Simulation summary

Mn2KRbF6 [I-42m] by hybrid DFT (HSE06) (remark: not the ground state; doubtful: it includes the strain energy of another functional's geometry) => E_mix (ref. KMnF3 and RbMnF3, both I4/mcm) 1.450 meV per atom